Computed values

Formula	Symmetry	Method	CBM effective mass [m_e]	expt.
monoclinic TlH₂Br₃	C2/c	r²SCAN+rVV10	0.72	-
triclinic Cu₂Ti₃W(PO₄)₆	P1	r²SCAN+U	38.00	-
elpasolite Cs₂NaDyBr₆	-	r²SCAN+rVV10	1.50	-
monoclinic KIn₃S₅	C2/m	r²SCAN	0.26	-
SnGe2O6	C2/c	r²SCAN	0.35	-
monoclinic Mg₂MnTiN₄	P2/m	r²SCAN	0.69	-
orthorhombic NaZnSiO₃(OH)	P2₁2₁2₁	r²SCAN	0.46	-
monoclinic Ba₆RhP₂Br₃	C2/m	r²SCAN+rVV10	1.80	-
triclinic Zn₂InF₈	P-1	r²SCAN+rVV10	5.20	-
monoclinic NaAuP₂	C2/c	r²SCAN	0.37	-
orthorhombic KGdZnS₃	Cmcm	r²SCAN+rVV10	1.50	-
rhombohedral Rb₃Tl₃HgCl₈	R-3m	r²SCAN+rVV10	1.40	-
orthorhombic K₃CoH₆	Pnma	r²SCAN	1.10	-
trigonal RbNaSiF₆	P312	r²SCAN	0.62	-
monoclinic CsWCl₆	C2/c	r²SCAN+U+rVV10	5.00	-
triclinic CaLaAgFeO₆	P1	r²SCAN+U	1.60	-
monoclinic CaC₂	C2/m	r²SCAN	0.46	-
monoclinic Na₂NpO₃	C2/m	r²SCAN	23.00	-
Ca2Ga2GeO7	P21	r²SCAN	0.41	-
trigonal HgTe	P3₂21	r²SCAN+rVV10	0.32	HgTe (phase not stated): electron mass = 0.03 m_e (bulk, approximate value)
monoclinic Sr₂BiOsO₆	C2/m	r²SCAN	0.74	-
monoclinic GaAtCl	C2/m	r²SCAN+rVV10	0.36	-
monoclinic Li₃FeAl₂O₆	C2/m	r²SCAN+U	8.50	-
tetragonal Sr₂CeTa₂N₆	I4/mmm	r²SCAN	3.10	-
orthorhombic Cs₂Te₂O₅	Pbca	r²SCAN	0.67	-
SrCrSi4O10	P4/ncc	r²SCAN+U	0.67	-
monoclinic SrAgSbTe₃	P2₁/m	r²SCAN+rVV10	0.26	-
triclinic C₂₈H₁₀F₁₀	P-1	r²SCAN+rVV10	6.20	-
trigonal Cs₃MgCd₂Cl₉	P-3m1	r²SCAN+rVV10	0.33	-
monoclinic Rb₃TlIn₂O₆	C2/m	r²SCAN	0.33	-
Fe2VS4	Cm	r²SCAN	1.50	-
elpasolite Rb₂NaCrF₆	-	r²SCAN+U	3.60	-